Simulation summary

## tetragonal ThPd₂Si₂ (I4/mmm), +2.4% biaxial strain in the (001) plane
r²SCAN results
average volume per atom: 18.2 Å3/atom